Formula & Space group & Functional & States at the Fermi level per eV per atom of its element (Np 6d) & States at the Fermi level per eV per atom of its element (Np 5f) & States at the Fermi level per eV per atom of its element (V 3d) & States at the Fermi level per eV per atom of its element (Se 4p) \\
\hline
lithium neptunium vanadium selenide (Li4Np3VSe8) & R-3m, No. 166 & r²SCAN & 0.062 & 0.62 & 0.50 & 0.078 \\